Simulation summary

ferrosilite (FeSiO3) (No. 61); r²SCAN+rVV10; stiffness matrix element C33 139 GPa; stiffness matrix element C44 57.4 GPa; stiffness matrix element C66 60.2 GPa
phenacite (Be2SiO4); r²SCAN+rVV10; stiffness matrix element C33 407 GPa; stiffness matrix element C44 91.0 GPa; stiffness matrix element C66 95.9 GPa; vs expt.: C33 391 GPa (phenacite, single crystal, 298 K), C44 91.4 GPa (phenacite, single crystal, 298 K)